First-principles data

ordered Sn$_{0.4375}$Ge$_{0.125}$Si$_{0.4375}$ (space group #156)
functional: LDA
density of states within about 0.4 eV of the Fermi level: 0.173 states/eV per atom

Al4ZrC4 (space group P-3m1), -1% uniaxial strain along [1-100]
functional: PBE
density of states within about 0.4 eV of the Fermi level: 0.119 states/eV per atom
energy relative to the unstrained cell: 1.165 meV/atom
uniaxial stress, positive in tension: -3.002 GPa

Mg2Cu (space group Fddd), +2% uniaxial strain along [010]
functional: LDA
density of states within about 0.4 eV of the Fermi level: 0.318 states/eV per atom

W2MoReS8 (space group P3m1), -0.8% biaxial strain in the (11-20) plane
functional: optB88-vdW
density of states within about 0.4 eV of the Fermi level: 0.247 states/eV per atom

ordered NiGe$_{0.25}$Si$_{0.75}$ (space group #11), on the lattice of Pt4GeSi3
functional: PBE
density of states within about 0.4 eV of the Fermi level: 0.432 states/eV per atom

TiNiCo$_2$Si$_2$ (space group #14), +1.2% shear strain between [100] and [010]
functional: PBEsol
density of states within about 0.4 eV of the Fermi level: 0.749 states/eV per atom
energy relative to the unstrained cell: 0.514 meV/atom
shear stress: 1.150 GPa

Cu$_{15}$Al$_4$ (space group #123), -3% biaxial strain in the (001) plane
functional: r2SCAN
density of states within about 0.4 eV of the Fermi level: 0.286 states/eV per atom
mean in-plane stress, positive in tension: -5.406 GPa

ordered PtGe$_{0.125}$Si$_{0.875}$ (space group #6), +2.4% biaxial strain in the (001) plane
functional: LDA
density of states within about 0.4 eV of the Fermi level: 0.290 states/eV per atom

In$_5$Bi$_3$ (space group #140)
functional: r2SCAN+SOC
density of states within about 0.4 eV of the Fermi level: 0.412 states/eV per atom

CoZnO$_2$ (space group #8)
functional: revPBE
remark: doubtful
density of states within about 0.4 eV of the Fermi level: 0.177 states/eV per atom

NbMo2ReS8 (space group P3m1), -1.5% biaxial strain in the (0001) plane
functional: LDA
density of states within about 0.4 eV of the Fermi level: 0.403 states/eV per atom

SbB$_5$P$_6$ (space group #38)
functional: optB88-vdW
density of states within about 0.4 eV of the Fermi level: 0.296 states/eV per atom

Nb$_2$WMoSe$_8$ (space group #25), -0.75% uniaxial strain along [001]
functional: PBE+D3(BJ)
remark: doubtful: the average over energy may be far from the value at the Fermi level itself, and can even change the other way
density of states within about 0.4 eV of the Fermi level: 0.478 states/eV per atom

HfMo$_2$N$_3$ (space group #194)
functional: PBE
density of states within about 0.4 eV of the Fermi level: 0.353 states/eV per atom
energy relative to the P-3m1 order: -3.246 meV/atom

Fe7Co4Pt3 (space group P4/mmm)
functional: r2SCAN
density of states within about 0.4 eV of the Fermi level: 0.505 states/eV per atom
spin polarisation near the Fermi level: -50.70 %
largest spin moment on one atom: 3.337 μB

GeSi$_6$C$_6$Sn (space group #160)
functional: r2SCAN
density of states within about 0.4 eV of the Fermi level: 0.117 states/eV per atom

TaWS$_2$Se$_2$ (space group #156), +1% biaxial strain in the (0001) plane, other dimensions held
functional: LDA
density of states within about 0.4 eV of the Fermi level: 0.342 states/eV per atom

ordered Ta$_{0.5}$Nb$_{0.5}$O$_2$ (space group #14), -1.5% biaxial strain in the (010) plane
functional: r2SCAN
density of states within about 0.4 eV of the Fermi level: 0.366 states/eV per atom
energy relative to the unstrained cell: 4.640 meV/atom
mean in-plane stress, positive in tension: -4.349 GPa

pentlandite nonacobalt octasulfide, +0.75% biaxial strain in the (110) plane
functional: LDA
density of states within about 0.4 eV of the Fermi level: 0.424 states/eV per atom

B35 iron monogermanide, spins ferromagnetic
functional: WC
density of states within about 0.4 eV of the Fermi level: 0.798 states/eV per atom
spin polarisation near the Fermi level: -54.34 %
largest spin moment on one atom: 1.345 μB
experiment: FeGe (hexagonal, P6/mmm): ordered moment 1.67 μB (for Fe, 4.2 K)

RuCoPtSi$_6$ (space group #42)
functional: PBEsol
density of states within about 0.4 eV of the Fermi level: 0.379 states/eV per atom

Hf$_3$CN$_2$ (space group #10), +2% biaxial strain in the (100) plane
functional: PBEsol
density of states within about 0.4 eV of the Fermi level: 0.261 states/eV per atom
energy relative to the unstrained cell: 16.27 meV/atom
mean in-plane stress, positive in tension: 10.92 GPa

ordered PtS$_{0.5}$Se$_{1.5}$ (space group #10), -3% uniaxial strain along [010]
functional: PBE+D3(BJ)
remark: doubtful: the average over energy may be far from the value at the Fermi level itself, and can even change the other way
density of states within about 0.4 eV of the Fermi level: 0.226 states/eV per atom

ordered SnS$_{0.75}$Se$_{1.25}$ (space group #8), on the lattice of W4S3Se5
functional: LDA
density of states within about 0.4 eV of the Fermi level: 0.423 states/eV per atom

Co$_5$Pt$_3$SiGe$_3$ (space group #156)
functional: LDA
density of states within about 0.4 eV of the Fermi level: 0.820 states/eV per atom
spin polarisation near the Fermi level: -11.77 %
largest spin moment on one atom: 0.512 μB

Zr2SnMoSe8 (space group P2/m)
functional: rVV10
density of states within about 0.4 eV of the Fermi level: 0.411 states/eV per atom

Pb3Ti2S7 (space group I4/mmm)
functional: LDA
density of states within about 0.4 eV of the Fermi level: 0.188 states/eV per atom

ScCu$_2$ (space group #141)
functional: revPBE
density of states within about 0.4 eV of the Fermi level: 0.663 states/eV per atom

nickel sulphide (space group #36), on the lattice of MnS
functional: PBE
density of states within about 0.4 eV of the Fermi level: 1.361 states/eV per atom

NbW3S2Se6 (space group Pm)
functional: LDA
density of states within about 0.4 eV of the Fermi level: 0.256 states/eV per atom

RuCo$_3$NiSi$_{10}$ (space group #8), at 12 GPa
functional: PBEsol
density of states within about 0.4 eV of the Fermi level: 0.321 states/eV per atom

CdCoO2 (space group Pmmm), at 4.5 GPa
functional: PBE
remark: doubtful
density of states within about 0.4 eV of the Fermi level: 0.514 states/eV per atom